Calculated properties

Glide by [001] on the (110) slip plane of NiGa (Pm-3m) was studied in r2SCAN, where its slip vector magnitude equals 2.878 angstrom.
Shear displacement of 1/2[1-10] across the (111) slip plane in BAs (F-43m) (glide set) was studied in r2SCAN, where its slip vector magnitude equals 3.383 angstrom.
Within r2SCAN, shear displacement of 1/2[1-10] across the (110) slip plane in TaC (Fm-3m) is found to have a slip vector magnitude of 3.155 angstrom.
Within r2SCAN, slip by 1/6[11-2] on (111) in CdTe (F-43m) (in the glide set, beside an intrinsic fault, as in twinning) is found to have a slip vector magnitude of 2.677 angstrom.